Compound, System, Functional, Remark, Nuclear quadrupole coupling constant C_Q of ⁷¹Ga [MHz], η (EFG)
amorphous Ga-Zn oxide (Ga:Zn = 1:1), "Ga atom (with a share of the trapped electrons; neighbours O at 1.86, 1.87 and 1.92 Å; nearest metal Ga at 2.63 Å; 1.62 Å from the defect) at an O vacancy (charge 0; the missing O was bonded to 2 Ga and 1 Zn; nearest metals Ga at 1.5 Å, Ga at 1.6 Å, Zn at 2.3 Å, Zn at 3.3 Å and Ga at 3.6 Å)", LAK on r2SCAN geometries, such values missed their lab check; a learned potential made the glass, 17.6, 0.62